Calculated properties

Within DFT (PBE), the (1 1 0) surface plane of orthorhombic Ti2N2O (Cmc21) (10.4 Å film) (remark: doubtful: the cells may differ in a second way, such as a distortion that only some of them made, so their differences needn't come from the stated change) is found to have a surface energy γ of 0.78 J/m^2.
Within MACE-MPA-0 (machine-learned potential), the (1 1 0) surface plane of chalcopyrite BeSiAs2 (7.5 Å film) is found to have a surface energy γ of 0.82 J/m^2.
Within DFT-LDA, the (101) surface of FeSn2 (I4/mcm) (10.2 Å film) (remark: not the ground state; doubtful: it includes the strain energy of another functional's geometry) is found to have a surface energy γ of 1.13 J/m^2.
The (110) surface of galena (PbS) (Fm-3m) (8.3 Å film) was studied in DFT-LDA, where its surface energy γ equals 0.45 J/m^2.
The (11-20) surface of AgCoNiAl3 (P3m1) (8.4 Å film) was studied in PET-OMat-S (machine-learned potential), where its surface energy γ equals 1.22 J/m^2.
Within DFT (PBE), the (1 1 0) surface plane of tetragonal Ni2CoFe2 (I4/mmm) (7.0 Å film) (remark: doubtful: it includes the strain energy of another functional's geometry) is found to have a surface energy γ of 2.54 J/m^2.
Within SevenNet-0 (machine-learned potential), the (010) surface of CoCuGeSi (Pmn21) (16.9 Å film) is found to have a surface energy γ of 1.19 J/m^2.
The (0 0 1) surface plane of tetragonal Ga3Fe (P42/mnm) (9.7 Å film) was studied in DFT (PBE) (remark: doubtful: it includes the strain energy of another functional's geometry), where its surface energy γ equals 1.71 J/m^2.
The (10-10) surface of HfCr2 (P63/mmc) (8.6 Å film) was studied in r2SCAN+rVV10 (remark: doubtful: it includes the strain energy of another functional's geometry), where its surface energy γ equals 3.11 J/m^2.
The (0 0 1) surface plane of β-PtI2 (P21/c) (13.6 Å film) was studied in DFT (PBEsol), where its surface energy γ equals 0.46 J/m^2.
Within DFT (r2SCAN), the (1 1 0) surface plane of cubic CoVSi (F-43m) (7.6 Å film) is found to have a surface energy γ of 2.95 J/m^2.
The (0 0 1) surface plane of spinel TiS2 (12.0 Å film) was studied in DFT (r2SCAN) (remark: doubtful: it includes the strain energy of another functional's geometry), where its surface energy γ equals 0.47 J/m^2.
The (0 1 0) surface plane of hexagonal MoTiSi2 (P-6m2) (8.8 Å film) was studied in DFT (PBE) (remark: doubtful: it includes the strain energy of another functional's geometry), where its surface energy γ equals 2.00 J/m^2.
Within DFT (PBEsol), the (110) surface of TaNb3 (Fm-3m) (9.3 Å film) is found to have a surface energy γ of 2.37 J/m^2.
The (11-20) surface plane of trigonal AlCuNi (P3m1) (6.7 Å film) was studied in DFT (PBEsol), where its surface energy γ equals 1.83 J/m^2.
The (111) surface of fluorite-type PtAl2 (Fm-3m) (13.6 Å film) was studied in DFT (PBEsol), where its surface energy γ equals 1.31 J/m^2.